compound  symmetry  system  method  remark  result
SiF$_4$ on unpassivated GaAs(110)  -  molecular adsorbate, areal density 0.74 nm⁻²  r²SCAN+rVV10  -  min. nonbonded d(F···Ga), F in adsorbate, Ga in surface 2.84 Å; largest adsorption-induced change in Si-F bond length 0.010 Å
adsorbate-free wurtzite-type ZnO(10-10)  -  Ti atom (in Cl2Ti; bonded to 2 Cl, and to 4 O of the surface) of the adsorbed product of the step TiCl3* → TiCl2* + Cl* (earlier: TiCl4 dissociates at its bond to Cl), adsorbed at an areal density of 0.75/nm²  r²SCAN+rVV10  the product may have lower forms  shortest Ti-Cl bond distance 2.48 Å; longest Ti–Cl bond 2.87 Å; d$_{min}$(Ti_ads–O_surf) 1.81 Å; longest Ti–O bond length to the surface 2.10 Å; Δz above the uppermost heavy atom of the adsorbate-free surface 0.0 Å
In$_2$O$_3$ with an amorphous structure  -  O atom (bonded to 4 In; 4.00 Å from the defect) at interstitial H (charge -1; as H on metal; nearest metals In at 1.8 Å, In at 2.0 Å, In at 3.1 Å, In at 3.2 Å and In at 3.2 Å)  r²SCAN  such values missed their lab check; a learned potential made the glass; usually not the lowest form at this charge  ¹⁷O QCC (C_Q) 3.09 MHz; electric-field-gradient (EFG) asymmetry η 0.64
beta-trisilicon tetranitride  P6$_3$/m  Pd on the Si site (Pd$_{Si}$), charge -2, spin 1, about Cs symmetry, nucleus: Si with 4 N at 1.66 to 1.75 Å, 3.19 Å from the atom with the most spin, mean of 2 alike  r²SCAN on HSE06 geometries  -  N↑ − N↓ in the atom's Voronoi cell 0.013 electrons
hydroxylated β-Ga2O3(010), with 5.8 terminal OH and 5.8 bridging OH per nm²  -  C atom (in C2F3O2; bonded to 2 O and C) of the adsorbed product of the step OH* + CF3COOH → O2CCF3* + H2O, coverage 0.73 per nm²  PBEsol ΔSCF on r²SCAN+rVV10 geometries  not checked against measurements; the product may have lower forms; less sure, as electrons probably drifted into a level that the hole pulls down  ΔBE(C 1s) vs. C bonded to 2 O and C in CF$_3$COOH(g) -2.28 eV
hydroxylated monoclinic HfO2(-111), with 2.3 terminal OH and 2.3 bridging OH per nm²  -  band of the O-H stretch of OH bonded to Hf (one mode per cell) at the reacting site before the step O-H* + RuCp2 → O-Ru(C5H5)* + CpH, 1.3 nm² cell  rev-vdW-DF2  such values missed their lab check in r2SCAN+rVV10  harmonic vibrational wavenumber ν̃ 3687 cm⁻¹
lone Fe adatom at a step of Ni(100) whose edge runs along a close-packed row  -  -  r²SCAN+rVV10  this method missed its lab check on metal adatoms  E$_{ads}$ at the step foot (vs. free atom, negative = bound) -4.903 eV
gaseous Y(NMe2)3  -  name: tris(dimethylamido)yttrium  binary-encounter-Bethe (BEB) theory on G0W0 levels//ωB97X-D3(BJ)  not checked against measurements  peak electron-impact total ionization cross section (TICS) 32.3 Å²; electron energy at the ionization cross section maximum 72 eV
HI adsorbed on Ir(111) precovered with 1.9 (EtCp) per nm²  -  1.61 nm² cell  rev-vdW-DF2  -  Bader charge on the adsorbate (net) -0.04 e; adsorption-induced work function shift Δφ 0.12 eV; highest harmonic vibrational frequency of the adsorbate 1954 cm⁻¹
α-cristobalite SiO2(101) with 4.9 single silanols per nm²  -  reaction Si-O-H* + SiH(NMe2)3 → Si-O-SiH(NMe2)2* + HNMe2 (next cycle's ligand exchange; following O-H* + SiCl4 → O-SiCl3* + HCl and then O-SiCl3* + H2O → O-SiCl2(OH)* + HCl and then O-SiCl2(OH)* + H2O → O-SiCl(OH)2* + HCl and then O-SiCl(OH)2* + H2O → O-Si(OH)3* + HCl; the grafted Si is bonded to one O of the surface), 1.63 nm² cell  r²SCAN+rVV10  not checked against measurements  adsorption energy E$_{ads}$ of the reactant (negative = exothermic) -1.20 eV; overall reaction energy ΔE (isolated reactants → isolated products) -0.96 eV; ΔE from infinitely separated reactants to infinitely separated products for the best of the sites tested -1.17 eV; E(adsorbed products before desorption) − E(separated reactants) -1.25 eV; ΔE for desorption of the volatile product 0.29 eV
α-aluminium oxide  R-3c  Ni on the Al site (Ni$_{Al}$), charge 0, spin 1/2, about C1 symmetry, nucleus: O with 1 Ni at 1.87 Å and 3 Al at 1.87 to 2.00 Å, 1.87 Å from the atom with the most spin  r²SCAN on HSE06 geometries  in a test radical the isotropic part was over 25% off the all-electron value  isotropic ¹⁷O HFCC 2.65 MHz; axial component of the ¹⁷O hyperfine tensor, (A∥ − A$_{iso}$)/2 5.41 MHz
Hf$_{0.25}$Zr$_{0.75}$O$_2$ (Pca2₁) doped with Si at 3.12% of the cation sublattice  -  mechanically free, single Zr$_{24}$Hf$_7$SiO$_{64}$ SQS, monodomain, long axis as 1, polarization as 3, sign of P taken from the fluorite reference  r²SCAN+rVV10  not checked against measurements  d33 piezoelectric coefficient -2.8 pm/V; d31 piezoelectric coefficient -4.3 pm/V; d32 piezoelectric coefficient -3.2 pm/V; d15 piezoelectric coefficient -5.1 pm/V; d24 piezoelectric coefficient 20.3 pm/V; d$_{33}$,f of a substrate-clamped film along the c axis -4.62 pm/V
gaseous Cu(allyl)⁻  -  doublet, anion of: (allyl)copper  ωB97X-D3(BJ)  -  Hirshfeld charge of the copper atom -0.38 e; q$_{Hirshfeld}$(allyl) -0.62 e; spin population (Hirshfeld) of the copper atom 0.86; Hirshfeld α−β spin population on C3H5 0.14
rock-salt tantalum monocarbide  -  diffusion of the Zr$_{Ta}$-V$_{Ta}$ complex, path: the lowest for long-range travel  RPBE  a rival form or path lies close; not checked against measurements  volume of migration, defined as +∂E$_m$/∂p 8.4 Å3; strain derivative of the migration barrier for biaxial strain in the (001) plane (tensile positive), minimum over orientations -457 meV/%; strain derivative of the migration barrier for biaxial strain in the (001) plane (tensile positive), maximum over orientations -173 meV/%; lowest (signed) strain coefficient of the migration energy among orientations, under uniaxial tension along [100] -194 meV/%; largest (most positive) strain coefficient of the migration energy among orientations, under uniaxial tension along [100] 47 meV/%
SiH$_3$SiH$_2$ on the Si-terminated tetragonal WSi$_2$(112) surface at an initial O coverage of 12.9 atoms/nm²  -  surface cell area 1.24 nm²  RPBE//rev-vdW-DF2  the same calculation in rev-vdW-DF2 missed its lab check on clean surfaces; the surface itself rearranges; may include a further rebuilding of the surface  E$_f$ (vs. SiH$_4$(g), H$_2$(g)) 0.57 eV; change in adsorption energy relative to the clean surface (positive = weaker binding) 0.98 eV
amorphous mixed oxide of indium, gallium and zinc in the atomic proportions 1:4:1  -  O atom (of a hydroxyl; neighbours Ga at 1.85 Å (which has 4 O), In at 2.11 Å (5 O); H at 1.020 Å; 1.02 Å from the defect) at interstitial H (charge +1; as a hydroxyl; nearest metals In at 2.4 Å, Ga at 2.5 Å, Ga at 2.6 Å, Ga at 2.8 Å and Ga at 3.0 Å), 1 eV broadening, energies calibrated against the measured ZnO peak  r²SCAN with a full core hole  such values missed their lab check; a learned potential made the glass  O K-edge XANES onset energy at σ = 0.25 Mb 533.55 eV; normalized first moment of the O K-edge XAS spectrum over 528–548 eV 539.81 eV; O K-edge NEXAFS peak position (1st of 3) 536.5 eV; O K-edge XAS peak position (peak 2 of 3) 539.8 eV; energy position of peak 3 of 3 in the O K-edge absorption spectrum 543.1 eV
wurtzite GaN  P63mc  interstitial Fe, charge +3, 5 unpaired electrons  HSE06  -  Fe–N distance (4th to 6th nearest N atoms) 2.54 Å; radial spring constant between iron and the 4th to 6th closest nitrogen atoms -1.3 eV/Å²
amorphous mixed oxide of indium, gallium and zinc in the atomic proportions 1:3:6  -  hydroxyl's H at interstitial H (charge -1; with two electrons trapped on metals)  r²SCAN  such values missed their lab check, which had only other elements; a learned potential made the glass; some sites may ionize in a larger cell; some sites include a lasting rearrangement of the glass; most sites are probably less stable than at charge +1  ²H nuclear quadrupole coupling constant C_Q (mean absolute value, 32 sites) 0.245 MHz; unsigned quadrupolar coupling C_Q of the ²H nucleus, lowest value among 32 sites 0.185 MHz; largest absolute ²H quadrupole coupling constant C_Q among 32 sites 0.302 MHz; 1σ variation over 32 sites in the unsigned ²H NMR quadrupolar coupling C_Q 0.035 MHz; arithmetic mean of the ²H C_Q magnitudes at the 7 sites where the O carrying the H is bound to 1 Ga and 1 Zn 0.258 MHz; arithmetic mean of the ²H C_Q magnitudes at the 9 sites where the O carrying the H is bound to 1 Ga and 2 Zn 0.240 MHz
uncovered NiAl(110) substrate  -  recoil ejection of Ni from the surface, one trajectory following a 6.227 eV push of Ni directly away from the surface along its normal, 4 Ni-Ni and 6 Ni-Al bonds holding it, 0.17 Å beneath the uppermost atom, 0.92 nm² cell at 0 K  r²SCAN molecular dynamics  -  perpendicular kinetic energy E$_⊥$ of Ni at 13.19 fs 5.52 eV; perpendicular kinetic energy E$_⊥$ of Ni at 24.08 fs 4.71 eV; perpendicular kinetic energy E$_⊥$ of Ni at 38.38 fs 3.82 eV; perpendicular kinetic energy E$_⊥$ of Ni at 51.74 fs 2.90 eV; perpendicular kinetic energy E$_⊥$ of Ni at 71.09 fs 1.74 eV; perpendicular kinetic energy E$_⊥$ of Ni at 94.34 fs 0.93 eV
abstraction reaction NiCl$_2$ + GeH$_3$ → NiCl + GeH$_3$Cl in the gas phase  -  -  r²SCAN-D4//ωB97X-D3(BJ)  the same calculation in ωB97M-V missed its lab check on activation energies  doublet-path TS enthalpy at 298 K, elementary step 1 of 2, from separated reactants -156.3 kJ/mol
wurtzite aluminium nitride  -  Zr on the Al site neighboring Ti on the Al site (Zr$_{Al}$–Ti$_{Al}$), -1 charge state, S = 1/2, symmetry close to Cs  HSE06  the ground state is unsure  total net spin on aluminum atoms 0.21 electrons; total net spin on nitrogen atoms 0.26 electrons; total net spin on titanium atoms 0.10 electrons; total net spin on zirconium atoms 0.43 electrons
the aqueous cleavage of the Si-N bond of Si(NH2)(OH)2-N(SiH3)2 (a cluster model of silicon nitride) by HF with HCl  -  3 further explicit waters, etchant at 1 mol/L, its parts already together, associative path  ωB97M-V/SMD//B3LYP-D4  this method missed its lab check  reactant-complex free energy at 25 °C, referenced to the free reactants -28.6 kJ/mol; free energy of the Si–F bond-forming transition state TS1 relative to the isolated reactants at 25 °C -8.5 kJ/mol; G$_{rel}$ of the 1st intermediate (adduct, T = 25 °C, referenced to separated reactants) -41.6 kJ/mol; Gibbs energy ΔG of transition state 2 (transfer of hydrogen) relative to the infinitely separated reactants at 25 °C -18.5 kJ/mol; ΔG(IM2) relative to isolated reactants (adduct, T = 25 °C) -56.4 kJ/mol; G(TS3, Si-N breaking) − ΣG(isolated reactants) at 25 °C -46.2 kJ/mol
a-GaZnO (Ga:Zn = 1:5)  -  O atom (of a hydroxyl; neighbours Zn at 2.01 Å (which has 4 O), Zn at 2.01 Å (4 O), Zn at 2.04 Å (4 O); H at 0.977 Å; 0.98 Å from the defect) at interstitial H (charge +1; as a hydroxyl; nearest metals Zn at 2.4 Å, Zn at 2.5 Å, Zn at 2.6 Å, Zn at 2.6 Å and Ga at 2.8 Å)  r²SCAN  such values missed their lab check; a learned potential made the glass  ¹⁷O QCC (C_Q) -5.58 MHz; electric-field-gradient (EFG) asymmetry η 0.23
zircon-type hafnium orthosilicate  -  N on the O site (N$_{O}$), total magnetization (μB): 2 for q = +3, 1 for q = +2, metastable minimum for q = +2  DD-r²SCAN  one charge is never the lowest (negative U); the same atoms are lower as another defect; the spin is unsure  (+2/+3) defect level above the top of the valence band 2.40 eV; (+2/+3) defect level below the bottom of the conduction band 6.18 eV
orthorhombic ordered Mg$_{0.5}$Zn$_{0.5}$O  Pmc2$_1$  interstitial Cl atom (Cl$_{i}$), chemically ordered alloy  r²SCAN  the spin is unsure; a lower state may be missing; the guest may have taken a host atom's site  no. of unpaired electrons for defect charge +1 0.0; no. of unpaired electrons for defect charge 0 1; no. of unpaired electrons for defect charge -1 0.0; local magnetic moment on the Cl atom in charge state 0, within its PAW sphere 0.01 Bohr magnetons
H–Ge(100)(2×1) with one Ge–H bond per dimer atom  -  band of the N-C stretch of CH2 bonded to C and N (mixed with the C-C stretch of CH3 bonded to C; the lower in wavenumber of 2 such; one mode per cell) at the reacting site after the step Ge-H* + Hf(NEtMe)4 → Ge-NEtMe* + HfH(NEtMe)3, cell area 1.3 nm²  PBEsol  the product may have lower forms  harmonic vibrational wavenumber ν̃ 870 cm⁻¹
scission of surface-bound Ru(PF$_3$)$_3$ into surface-bound Ru(PF$_3$)$_2$ and PF$_3$ on the Al/Ru termination of RuAl(110)  -  -  harmonic transition-state theory on optB88-vdW//rev-vdW-DF2  the same calculation in rev-vdW-DF2 missed its lab check on barriers; a pose with a barely broken bond is lower  log10 k$_b$ (s⁻¹ per site, unit coverages) at 300 °C 6.2
a-GaZnO (Ga:Zn = 2:1)  -  Ga atom (bonded to 5 O; to 4 O without the defect; 3.35 Å from the defect) at interstitial H (charge -1; as H on metal; nearest metals Ga at 1.6 Å, Zn at 1.8 Å, Zn at 3.0 Å, Ga at 3.4 Å and Ga at 3.4 Å)  HSE06 on r²SCAN geometries  such values missed their lab check; a learned potential made the glass; usually not the lowest form at this charge  C_Q(⁷¹Ga) 12.4 MHz
isolated Mo adatom at the B-type step (triangular microfacet) on Co(0001)  -  -  RPBE  the same calculation in r2SCAN+rVV10 missed its lab check on metal adatoms  E$_{ads}$ at the step foot (vs. free atom, negative = bound) -4.064 eV
lone In adatom on the H-terminated diamond(111) surface, one H per top-layer C atom  -  -  transition-state theory on rev-vdW-DF2  the same calculation in r2SCAN+rVV10 missed its lab check on barriers; a barrier under about 0.01 eV isn't resolved; the prefactor is assumed, and may be tenfold off; only a scale, as the barrier is under 3 kT  hopping rate per path in the easiest direction at 25 °C 5.5e+12 s⁻¹; hopping rate per path in the easiest direction at 100 °C 7.1e+12 s⁻¹; hopping rate per path in the easiest direction at 250 °C 1e+13 s⁻¹; hopping rate per path in the easiest direction at 400 °C 1.3e+13 s⁻¹
an extra Nb atom in amorphous Si3N4  -  charge 0, mean over cells  r²SCAN+rVV10 on r²SCAN geometries  not checked against measurements; a learned potential made the glass; an electronic state is unsure; the guest binds to a flaw of the glass in some cells; a lower path may be missing  effective migration barrier over 10 Å, measured from the lowest site 4.93 eV
amorphous Mo45Si30O25  -  melt-quenched  PBEsol  its elements have begun to separate, so it may depend on the cell's size; a learned potential made the glass  O–O distance of closest approach 2.27 Å; minimum O–Si pair distance r$_{min}$ 1.57 Å; minimum O–Mo pair distance r$_{min}$ 1.95 Å; Si–Si distance of closest approach 2.29 Å; minimum Si–Mo pair distance r$_{min}$ 2.36 Å; Mo–Mo distance of closest approach 2.32 Å